Calculated properties

We ran B3LYP-D4/C-PCM with 12 explicit outer waters on aqueous [In(C3H4N2)(OH)(H2O)4]²⁺ (octahedral, singlet, ligand bound by 1 ring N, protonated at ring N; ligand, in any protonation state: pyrazole) (remark: a structure keeps a stray imaginary mode) and found that its average distance between In and the coordinating ring N of the ligand is 2.235 angstrom, its average In–OH bond length is 2.114 angstrom, its average indium–water bond length is 2.226 angstrom, its number of H-bonds donated by the solute to the outer waters is 10 and its number of hydrogen bonds accepted from outer-sphere water molecules is 2.
We ran B3LYP-D4/C-PCM with 12 explicit outer waters on [In(C₇H₆N₂)(OH)(H₂O)₄]²⁺ in aqueous solution (octahedral, singlet, ligand bound by 1 ring N, protonated at ring N; ligand, in any protonation state: benzimidazole) and found that its average distance between In and the coordinating ring N of the ligand is 2.197 angstrom, its average In–OH bond length is 2.118 angstrom, its average indium–water bond length is 2.240 angstrom, its number of H-bonds donated by the solute to the outer waters is 10 and its number of hydrogen bonds accepted from outer-sphere water molecules is 2.
When [In(C₂H₄N₄)(OH)(H₂O)₄]²⁺ in aqueous solution (octahedral, singlet, ligand bound by 1 ring N, protonated at ring N; ligand, in any protonation state: 3-amino-1,2,4-triazole) is calculated with B3LYP-D4/C-PCM with 12 explicit outer waters, the average distance between In and the coordinating ring N of the ligand is 2.212 angstrom, the average In–OH bond length is 2.109 angstrom, the average indium–water bond length is 2.230 angstrom, the number of H-bonds donated by the solute to the outer waters is 8 and the number of hydrogen bonds accepted from outer-sphere water molecules is 2.
When the [In(C₃H₃NS)(H₂O)₅]3+ cation in aqueous media (octahedral, singlet, ligand bound by 1 ring N; ligand, in any protonation state: thiazole) is calculated with B3LYP-D4/C-PCM with 12 explicit outer waters, the average distance between In and the coordinating ring N of the ligand is 2.216 angstrom, the average indium–water bond length is 2.213 angstrom, the number of H-bonds donated by the solute to the outer waters is 10 and the number of hydrogen bonds accepted from outer-sphere water molecules is 1.